Computed values

1. Ru3Ni2Al5 (space group P4/mmm, tetragonal): MACE-MPA-0 (machine-learned potential) B0 182 GPa
2. RhClIBr (space group C2, monoclinic): MACE-MPA-0+D3(BJ) (machine-learned potential) B0 25 GPa
3. RbAgPtF6 (space group P312, trigonal): DFT (PBEsol) B0 22 GPa
4. Ir2PdAl3 (space group P4/mmm, tetragonal): DFT (PBEsol) B0 214 GPa